* IrSn2 intermetallic [#225], Mn substitutional on Sn, site fraction 1/16: r²SCAN density of states within about 0.4 eV of the Fermi level 0.444 states/eV per atom, spin polarisation near the Fermi level 4.75 %, net spin moment of the cell 3.766 μB, largest spin moment on one atom 4.198 μB
* Au2Ag5Al intermetallic [#55]: r2SCAN-L density of states within about 0.4 eV of the Fermi level 0.283 states/eV per atom